When orthorhombic SiGe$_{3}$O$_{8}$ (space group Immm, orthorhombic) is calculated with PBEsol+D3, the conduction-band effective mass is 0.27 mₑ.

When rhombohedral PdCo$_{3}$ (space group R$\bar{3}$m, rhombohedral) is calculated with PBE, the ΔH$_{f}$ is 0.1 eV per atom.

When hexagonal BaSnS$_{3}$ (space group P6$_{3}$/mmc, hexagonal) is calculated with MACE-MPA-0 (machine-learned potential), the atomic volume is 27 Å³ per atom.

When Sn4SSe2Te (space group Pmm2) (+2% biaxial strain in the (001) plane, other dimensions held) is calculated with PET-MAD-S 1.6 (machine-learned potential), the ΔE vs. the undeformed cell is 10.56 meV atom⁻¹ and the average in-plane stress (σ$_{xx}$ + σ$_{yy}$)/2 (tensile > 0) is 1.983 GPa.

When orthorhombic SnGeO$_{4}$ (space group Cmmm, orthorhombic) ((001)-plane biaxial strain: +2%) is calculated with PBE0@PBE, the calculated lowest direct bandgap is 3.272 eV.

We ran HSE06@PBE on hexagonal ZnSe (space group P6$_{3}$mc, hexagonal) (fixed ZnS cell) and found that its calculated band gap is 3.0 eV. Experiment gives unstrained ZnSe (wurtzite, P63mc) a band gap of 2.8 eV.

When hexagonal Ti$_{4}$GaC$_{2}$Bi (space group P$\bar{6}$m2, hexagonal) (+1.5% strain along [0001], no Poisson relaxation) is calculated with PBE, the average nearest-neighbor distance is 2.354 Å, the minimum first-shell distance around Ga is 2.889 Å and the first-shell Ga bond distance (max.) is 3.187 Å.

When rhombohedral GaAl$_{3}$O$_{6}$ (space group R3, rhombohedral) ([11$\bar{2}$0] axis strained uniaxially by +1%) is calculated with PET-OMAD-S (machine-learned potential), the ΔE vs. the undeformed cell is 0.986 meV atom⁻¹ and the tension-positive uniaxial stress is 3.578 GPa.